Simulation summary

An O atom (in C2CoNO3; bonded to C; one of 2 alike) of the adsorbed product of the step Co(CO)3(NO) → Co(CO)2(NO)* + CO on hydroxylated (1̄11) surface of monoclinic HfO₂ with 2.3 terminal and 2.3 bridging OH groups per nm² (coverage 0.76 per nm²) was studied in r²SCAN on r²SCAN+rVV10 geometries (remark: the product may have lower forms), where its Bader charge of O (ground state) equals -1.14 e and its range of the initial-state O 1s shifts over the like atoms (highest less lowest) equals 0.08 eV.
An O atom (in C12H10Co2O6; bonded to C, and to Zr of the surface; O-C 1.24 Å, O-surface Zr 2.22 Å) of reacted dicobalt hexacarbonyl tert-butylacetylene (rearranged) on clean monoclinic ZrO₂(1̄11) surface (coverage 0.75 per nm²) was studied in r²SCAN on r²SCAN+rVV10 geometries (remark: other products may be lower), where its Bader charge of O (ground state) equals -1.24 e, its Bader charge of O (with the core hole, counting its charge) equals -0.77 e and its adsorbate's gain of Bader electrons with the core hole (which overstates the charge transfer) equals 0.17.
A surface O atom (bonded to Si, and to Hf of the adsorbate; 0.3 Å below the adsorbate-free surface's top heavy atom) beside the adsorbed product of the step O-HfCl3* + H → O-HfCl2* + HCl (earlier: HfCl4 binds at O-H and loses Cl as HCl) on α-cristobalite SiO₂(101) with 4.9 Q³ silanols/nm² (coverage 0.61 per nm²) was studied in r²SCAN on r²SCAN+rVV10 geometries (remark: the product may have lower forms), where its Bader charge of O (ground state) equals -1.46 e and its Bader charge of O (with the core hole, counting its charge) equals -0.83 e.